| Crystal | Case | Functional | Remark | Result |
|---|---|---|---|---|
| polar Pca2₁ phase of ZrO$_{2}$ with 3.12 cat.% Sr and compensating vacancies on 1.56% of O sites | single-domain (111) epitaxial film at -2% in-plane biaxial strain, single Zr$_{31}$SrO$_{63}$ SQS, 1 ∥ long axis, 3 ∥ polarization defined relative to the fluorite phase | r2SCAN | not checked against measurements | stiffness coefficient C11 385 GPa; stiffness coefficient C22 371 GPa; stiffness coefficient C33 363 GPa; stiffness coefficient C23 123 GPa; stiffness coefficient C13 122 GPa; stiffness coefficient C12 155 GPa |
| Pca21-phase Hf$_{0.5}$Zr$_{0.5}$O$_{2}$ with silicon on 6.25% of its cation sites and charge-uncompensated vacancies on 3.12% of its O sites | fully relaxed, one Hf$_{15}$Zr$_{15}$Si$_{2}$O$_{62}$ special quasirandom structure (SQS), single-domain, x_1 along the long axis and x_3 along P, with P referenced to fluorite | LDA | not checked against measurements | stiffness coefficient C11 340 GPa; stiffness coefficient C22 383 GPa; stiffness coefficient C33 391 GPa; stiffness coefficient C23 137 GPa; stiffness coefficient C13 122 GPa; stiffness coefficient C12 140 GPa |
| polar Pca2₁ phase of HfO$_{2}$ with 3.12 cat.% Sr and compensating vacancies on 1.56% of O sites | single-domain (001) epitaxial film at -2% in-plane biaxial strain, single Hf$_{31}$SrO$_{63}$ SQS, 1 ∥ long axis, 3 ∥ polarization defined relative to the fluorite phase | r2SCAN+rVV10 | not checked against measurements | stiffness coefficient C11 455 GPa; stiffness coefficient C22 393 GPa; stiffness coefficient C33 416 GPa; stiffness coefficient C23 145 GPa; stiffness coefficient C13 142 GPa; stiffness coefficient C12 196 GPa |
| ferroelectric Pca21-phase Hf$_{0.5}$Zr$_{0.5}$O$_{2}$ with uncompensated V_O (3.12% of O sites) | single-domain (001) epitaxial film at +2% in-plane biaxial strain, single Hf$_{16}$Zr$_{16}$O$_{62}$ SQS, 1 ∥ long axis, 3 ∥ polarization defined relative to the fluorite phase | PBEsol | not checked against measurements | stiffness coefficient C11 281 GPa; stiffness coefficient C22 345 GPa; stiffness coefficient C33 302 GPa; stiffness coefficient C23 101 GPa; stiffness coefficient C13 79 GPa; stiffness coefficient C12 94 GPa |
| polar o-ZrO$_{2}$ with 3.12% of the cations replaced by Si | fully relaxed, one Zr$_{31}$SiO$_{64}$ special quasirandom structure (SQS), single-domain, x_1 along the long axis and x_3 along P, with P referenced to fluorite | r2SCAN | not checked against measurements | stiffness coefficient C11 309 GPa; stiffness coefficient C22 372 GPa; stiffness coefficient C33 376 GPa; stiffness coefficient C23 126 GPa; stiffness coefficient C13 93 GPa; stiffness coefficient C12 118 GPa |
| Gd-doped wurtzite AlN with Gd on 4.17% of cation sites | zero stress, one Al$_{46}$Gd$_{2}$N$_{48}$ special quasirandom structure (SQS), single-domain | LDA | not checked against measurements | stiffness coefficient C11 369 GPa; stiffness coefficient C12 142 GPa; stiffness coefficient C13 117 GPa; stiffness coefficient C33 345 GPa; stiffness coefficient C44 107 GPa |
| wurtzite AlN with Mg on 8.33% of the cation sites and Ti on 8.33% of the cation sites | (0001) film at +2% biaxial strain, one quasi-random Al40Mg4Ti4N48 cell, single domain | r2SCAN+rVV10 | not checked against measurements | stiffness coefficient C11 337 GPa; stiffness coefficient C12 118 GPa; stiffness coefficient C13 114 GPa; stiffness coefficient C33 252 GPa; stiffness coefficient C44 121 GPa |
| ZrO$_{2}$ (polar orthorhombic, No. 29) doped with La and Ta on 6.25% and 6.25% of the cation sites respectively | fully relaxed, one Zr$_{28}$La$_{2}$Ta$_{2}$O$_{64}$ special quasirandom structure (SQS), single-domain, x_1 along the long axis and x_3 along P, with P referenced to fluorite | LDA | not checked against measurements | stiffness coefficient C11 375 GPa; stiffness coefficient C22 384 GPa; stiffness coefficient C33 352 GPa; stiffness coefficient C23 135 GPa; stiffness coefficient C13 125 GPa; stiffness coefficient C12 160 GPa |
| polar o-Hf$_{0.5}$Zr$_{0.5}$O$_{2}$ with 6.25% of the cations replaced by Ce | single-domain (001) epitaxial film at +2% in-plane biaxial strain, single Hf$_{15}$Zr$_{15}$Ce$_{2}$O$_{64}$ SQS, 1 ∥ long axis, 3 ∥ polarization defined relative to the fluorite phase | LDA | not checked against measurements | stiffness coefficient C11 310 GPa; stiffness coefficient C22 375 GPa; stiffness coefficient C33 344 GPa; stiffness coefficient C23 120 GPa; stiffness coefficient C13 99 GPa; stiffness coefficient C12 110 GPa |
| wurtzite ZnO with Sr on 8.33% of the cation sites | stress-free, one quasi-random Zn44Sr4O48 cell, single domain | r2SCAN+rVV10 | not checked against measurements | stiffness coefficient C11 189 GPa; stiffness coefficient C12 123 GPa; stiffness coefficient C13 111 GPa; stiffness coefficient C33 192 GPa; stiffness coefficient C44 33 GPa |
| La-doped wurtzite GaN with La on 8.33% of cation sites | (0001) film, equibiaxial strain -1%, one SQS realization (Ga$_{44}$La$_{4}$N$_{48}$), single polarization domain | r2SCAN | not checked against measurements | stiffness coefficient C11 315 GPa; stiffness coefficient C12 140 GPa; stiffness coefficient C13 106 GPa; stiffness coefficient C33 346 GPa; stiffness coefficient C44 78 GPa |
| Y-doped wurtzite AlN with Y on 33.3% of cation sites | (0001) film, equibiaxial strain 0%, one SQS realization (Al$_{32}$Y$_{16}$N$_{48}$), single polarization domain | r2SCAN+rVV10 | not checked against measurements | stiffness coefficient C11 256 GPa; stiffness coefficient C12 134 GPa; stiffness coefficient C13 122 GPa; stiffness coefficient C33 227 GPa; stiffness coefficient C44 76 GPa |
| Mg-doped wurtzite ZnO with Mg on 50% of cation sites | (0001) film, equibiaxial strain 0%, one SQS realization (Zn$_{24}$Mg$_{24}$O$_{48}$), single polarization domain | r2SCAN+rVV10 | not checked against measurements | stiffness coefficient C11 207 GPa; stiffness coefficient C12 119 GPa; stiffness coefficient C13 107 GPa; stiffness coefficient C33 182 GPa; stiffness coefficient C44 47 GPa |
| ZrO$_{2}$ (polar orthorhombic, No. 29) doped with Mg and Nb on 3.12% and 6.25% of the cation sites respectively | fully relaxed, one Zr$_{29}$Nb$_{2}$MgO$_{64}$ special quasirandom structure (SQS), single-domain, x_1 along the long axis and x_3 along P, with P referenced to fluorite | PBEsol | not checked against measurements | stiffness coefficient C11 349 GPa; stiffness coefficient C22 366 GPa; stiffness coefficient C33 357 GPa; stiffness coefficient C23 121 GPa; stiffness coefficient C13 104 GPa; stiffness coefficient C12 136 GPa |
| ZrO$_{2}$ (polar orthorhombic, No. 29) doped with In and Ta on 6.25% and 6.25% of the cation sites respectively | fully relaxed, one Zr$_{28}$In$_{2}$Ta$_{2}$O$_{64}$ special quasirandom structure (SQS), single-domain, x_1 along the long axis and x_3 along P, with P referenced to fluorite | PBEsol | not checked against measurements | stiffness coefficient C11 344 GPa; stiffness coefficient C22 368 GPa; stiffness coefficient C33 357 GPa; stiffness coefficient C23 125 GPa; stiffness coefficient C13 104 GPa; stiffness coefficient C12 139 GPa |
| wurtzite-type AlN with magnesium substituted on 4.17% and tantalum on 2.08% of the cation sites | zero stress, one Al$_{45}$Mg$_{2}$TaN$_{48}$ special quasirandom structure (SQS), single-domain | PBEsol | not checked against measurements | stiffness coefficient C11 361 GPa; stiffness coefficient C12 135 GPa; stiffness coefficient C13 109 GPa; stiffness coefficient C33 325 GPa; stiffness coefficient C44 106 GPa |
| Hf$_{0.5}$Zr$_{0.5}$O$_{2}$ (polar orthorhombic, No. 29) doped with Ga and V on 9.38% and 9.38% of the cation sites respectively | fully relaxed, one Hf$_{13}$Zr$_{13}$Ga$_{3}$V$_{3}$O$_{64}$ special quasirandom structure (SQS), single-domain, x_1 along the long axis and x_3 along P, with P referenced to fluorite | PBEsol | not checked against measurements | stiffness coefficient C11 235 GPa; stiffness coefficient C22 336 GPa; stiffness coefficient C33 342 GPa; stiffness coefficient C23 128 GPa; stiffness coefficient C13 77 GPa; stiffness coefficient C12 98 GPa |
| polar o-HfO$_{2}$ with 12.5% of the cations replaced by Ti | single-domain (001) epitaxial film at 0% in-plane biaxial strain, single Hf$_{28}$Ti$_{4}$O$_{64}$ SQS, 1 ∥ long axis, 3 ∥ polarization defined relative to the fluorite phase | r2SCAN | not checked against measurements | stiffness coefficient C11 260 GPa; stiffness coefficient C22 386 GPa; stiffness coefficient C33 382 GPa; stiffness coefficient C23 109 GPa; stiffness coefficient C13 52 GPa; stiffness coefficient C12 86 GPa |
| polar orthorhombic (Pca21) ZrO$_{2}$ with 12.5% Ge on the cation sites, the dopants filling adjacent cation planes in turn, normal to the a axis | zero external stress, Zr$_{28}$Ge$_{4}$O$_{64}$ periodic cell, one domain, index 1 for the long axis and 3 for the polar axis, pointing along P relative to fluorite | r2SCAN+rVV10 | not checked against measurements | stiffness coefficient C11 335 GPa; stiffness coefficient C22 362 GPa; stiffness coefficient C33 367 GPa; stiffness coefficient C23 130 GPa; stiffness coefficient C13 105 GPa; stiffness coefficient C12 137 GPa |
| La-doped wurtzite Al$_{0.67}$Sc$_{0.33}$N with La on 8.33% of cation sites | (0001) film, equibiaxial strain -1%, one SQS realization (Al$_{28}$Sc$_{16}$La$_{4}$N$_{48}$), single polarization domain | r2SCAN | not checked against measurements | stiffness coefficient C11 260 GPa; stiffness coefficient C12 141 GPa; stiffness coefficient C13 119 GPa; stiffness coefficient C33 228 GPa; stiffness coefficient C44 75 GPa |
| wurtzite GaN with Li on 4.17% of the cation sites and Zr on 8.33% of the cation sites | stress-free, one quasi-random Ga42Zr4Li2N48 cell, single domain | r2SCAN | not checked against measurements | stiffness coefficient C11 314 GPa; stiffness coefficient C12 126 GPa; stiffness coefficient C13 101 GPa; stiffness coefficient C33 327 GPa; stiffness coefficient C44 85 GPa |
| polar Pca2₁ phase of Hf$_{0.75}$Zr$_{0.25}$O$_{2}$ with 6.25 cat.% Sc and compensating vacancies on 1.56% of O sites | fully relaxed, one Hf$_{23}$Zr$_{7}$Sc$_{2}$O$_{63}$ special quasirandom structure (SQS), single-domain, x_1 along the long axis and x_3 along P, with P referenced to fluorite | PBEsol | not checked against measurements | stiffness coefficient C11 373 GPa; stiffness coefficient C22 382 GPa; stiffness coefficient C33 382 GPa; stiffness coefficient C23 129 GPa; stiffness coefficient C13 117 GPa; stiffness coefficient C12 148 GPa |
| polar Pca2₁ phase of Hf$_{0.5}$Zr$_{0.5}$O$_{2}$ with 3.12 cat.% Ca and compensating vacancies on 1.56% of O sites | single-domain (001) epitaxial film at -3% in-plane biaxial strain, single Zr$_{16}$Hf$_{15}$CaO$_{63}$ SQS, 1 ∥ long axis, 3 ∥ polarization defined relative to the fluorite phase | LDA | not checked against measurements | stiffness coefficient C11 457 GPa; stiffness coefficient C22 388 GPa; stiffness coefficient C33 439 GPa; stiffness coefficient C23 166 GPa; stiffness coefficient C13 169 GPa; stiffness coefficient C12 239 GPa |
| Ta,N-codoped polar orthorhombic Hf$_{0.5}$Zr$_{0.5}$O$_{2}$ (Pca2₁) with Ta on 3.12% of cation sites and N on 1.56% of anion sites | fully relaxed, one Zr$_{16}$Hf$_{15}$TaO$_{63}$N special quasirandom structure (SQS), single-domain, x_1 along the long axis and x_3 along P, with P referenced to fluorite | LDA | not checked against measurements | stiffness coefficient C11 418 GPa; stiffness coefficient C22 409 GPa; stiffness coefficient C33 394 GPa; stiffness coefficient C23 139 GPa; stiffness coefficient C13 133 GPa; stiffness coefficient C12 169 GPa |
| wurtzite-type AlN with magnesium substituted on 8.33% and hafnium on 8.33% of the cation sites | (0001) film, equibiaxial strain +3%, one SQS realization (Al$_{40}$Mg$_{4}$Hf$_{4}$N$_{48}$), single polarization domain | r2SCAN | not checked against measurements | stiffness coefficient C11 312 GPa; stiffness coefficient C12 104 GPa; stiffness coefficient C13 111 GPa; stiffness coefficient C33 217 GPa; stiffness coefficient C44 124 GPa |
| wurtzite ZnO with In on 12.5% of the cation sites and compensating vacancies on 6.25% of the cation sites | stress-free, one quasi-random Zn39In6O48 cell, single domain | PBEsol | not checked against measurements; the gap is narrow, which makes responses unsure | stiffness coefficient C11 162 GPa; stiffness coefficient C12 99 GPa; stiffness coefficient C13 83 GPa; stiffness coefficient C33 150 GPa; stiffness coefficient C44 33 GPa |
| wurtzite AlN with Gd on 25% of the cation sites | stress-free, one quasi-random Al36Gd12N48 cell, single domain | r2SCAN+rVV10 | not checked against measurements | stiffness coefficient C11 279 GPa; stiffness coefficient C12 130 GPa; stiffness coefficient C13 116 GPa; stiffness coefficient C33 272 GPa; stiffness coefficient C44 80 GPa |
| Lu-doped wurtzite AlN with Lu on 16.7% of cation sites | (0001) film, equibiaxial strain -3%, one SQS realization (Al$_{40}$Lu$_{8}$N$_{48}$), single polarization domain | LDA | not checked against measurements | stiffness coefficient C11 363 GPa; stiffness coefficient C12 175 GPa; stiffness coefficient C13 135 GPa; stiffness coefficient C33 355 GPa; stiffness coefficient C44 79 GPa |
| ZrO$_{2}$ (polar orthorhombic, No. 29) doped with Gd and Nb on 12.5% and 12.5% of the cation sites respectively | fully relaxed, one Zr$_{24}$Gd$_{4}$Nb$_{4}$O$_{64}$ special quasirandom structure (SQS), single-domain, x_1 along the long axis and x_3 along P, with P referenced to fluorite | LDA | not checked against measurements | stiffness coefficient C11 359 GPa; stiffness coefficient C22 371 GPa; stiffness coefficient C33 337 GPa; stiffness coefficient C23 125 GPa; stiffness coefficient C13 115 GPa; stiffness coefficient C12 151 GPa |
| polar Pca2₁ phase of Hf$_{0.5}$Zr$_{0.5}$O$_{2}$ with 6.25 cat.% Gd and compensating vacancies on 1.56% of O sites | single-domain (111) epitaxial film at +2% in-plane biaxial strain, single Hf$_{15}$Zr$_{15}$Gd$_{2}$O$_{63}$ SQS, 1 ∥ long axis, 3 ∥ polarization defined relative to the fluorite phase | LDA | not checked against measurements | stiffness coefficient C11 338 GPa; stiffness coefficient C22 373 GPa; stiffness coefficient C33 367 GPa; stiffness coefficient C23 119 GPa; stiffness coefficient C13 104 GPa; stiffness coefficient C12 130 GPa |
| wurtzite Al$_{0.67}$Sc$_{0.33}$N with Ca on 2.08% of the cation sites and O on 2.08% of the anion sites | zero stress, one Al$_{31}$Sc$_{16}$CaN$_{47}$O special quasirandom structure (SQS), single-domain | HSE06 | not checked against measurements | stiffness coefficient C11 306 GPa; stiffness coefficient C12 148 GPa; stiffness coefficient C13 134 GPa; stiffness coefficient C33 194 GPa; stiffness coefficient C44 103 GPa |
| wurtzite Al0.67Sc0.33N with Zn on 4.17% of the cation sites and Si on 4.17% of the cation sites | stress-free, one quasi-random Al28Sc16Si2Zn2N48 cell, single domain | HSE06 | not checked against measurements | stiffness coefficient C11 308 GPa; stiffness coefficient C12 146 GPa; stiffness coefficient C13 133 GPa; stiffness coefficient C33 209 GPa; stiffness coefficient C44 99 GPa |